First-principles data

KNaSe<sub>6</sub>At<sub>2</sub> in R3 by DFT-PBEsol => mean electron effective mass 0.39 m_e
Au<sub>2</sub>ZnSiS<sub>2</sub>Te<sub>2</sub> in C2 by vdW-DF-C09 => mean electron effective mass 0.26 m_e
indium(III) arsenate (InAsO<sub>4</sub>) in I-4 by MGGAC => mean electron effective mass 0.52 m_e
ordered Mg<sub>0.6</sub>Zn<sub>0.4</sub>Se in R-3m by DFT-PBEsol => mean electron effective mass 0.23 m_e
CdPbSSe in P3m1 by DFT-PBEsol => mean electron effective mass 0.25 m_e
ordered Zn<sub>0.625</sub>Hg<sub>0.375</sub>S in P3m1 by AM05 => mean electron effective mass 0.10 m_e
BiSbNb<sub>2</sub>O<sub>8</sub> in I-4 by DFT-r2SCAN => mean electron effective mass 0.95 m_e
Sn2SiGeO8 in I-4m2 by DFT-r2SCAN => mean electron effective mass 0.25 m_e
Li2CdZnAs2 in R3m by DFT-r2SCAN => mean electron effective mass 0.06 m_e
RbTl2InBr4 in P2/m by DFT-r2SCAN (remark: doubtful) => mean electron effective mass 0.37 m_e
CaMgAsBr in P4/nmm by DFT (LDA) => mean electron effective mass 0.20 m_e
RbLi2As in R-3m by DFT-r2SCAN => mean electron effective mass 0.23 m_e